Simulation summary

CH2CH adsorbed on Cu(111) by rev-vdW-DF2 → shortest adsorbate-to-substrate C–Cu bond distance 1.98 angstrom, largest C-H bond length inside the adsorbate 1.12 angstrom, length of the C–C bond in the adsorbed state 1.38 angstrom